Ti2AuN in P63/mmc, face: (0 0 1), rich: N / r2SCAN meta-GGA / surface energy of the lowest termination of (001) at the N-rich limit: 1.26 J/m² / work function of the lowest termination of (001) at the N-rich limit: 4.23 eV
Tl$_2$WO$_4$ (thallium tungstate) in P$\bar{1}$, (2 $\bar{1}$ 0) facet / r²SCAN+rVV10 / surface energy: 0.34 J/m²
Co$_3$Ge in Pm$\bar{3}$m / r2SCAN meta-GGA / largest atomic moment: 1.68 μB / size of the spin polarisation at Fermi level: 48 % / lead of parallel spins over the best other order: 11 meV per magnetic atom
corundum-type indium sulfide / DFT (PBEsol) / net magnetic moment: 0.00 μB per atom
AgAu3Sc4O8 in R-3m / the study of doping limits (r²SCAN, against HSE06's band edges) / n-type doping limit below the conduction-band bottom: 1.89 eV / p-type doping limit above the valence-band top: -1.31 eV
TbIr2P in P21/c, (013) surface / r2SCAN meta-GGA / surface energy: 1.68 J/m²
LiPa2TaO8 in P-42m, (212) surface / r2SCAN meta-GGA / surface energy: 1.02 J/m²
Zn$_2$Ga$_2$S$_5$ in P2$_1$ / r2SCAN meta-GGA / shear modulus: 30 GPa / Young's modulus: 75 GPa
Na26Li2Mg24RhBi25 in P2 / r²SCAN+rVV10 / shear modulus: 14 GPa / Young's modulus: 37 GPa
Ba$_3$SnO$_5$ in P4/mmm, interstitial O (O$_\text{i}$) / r2SCAN meta-GGA / binding energy of one added O atom: 0.31 eV / volume that one added O atom takes up: 10.4 Å³ / change of the cell's net moment with one O atom added: 0.00 μB
Ba$_4$RuO$_5$ in Immm, (0 0 1) facet / r2SCAN meta-GGA / ionization potential: 1.64 eV
V2Si3As in P4/nmm / r2SCAN meta-GGA / formation energy: -0.35 eV per atom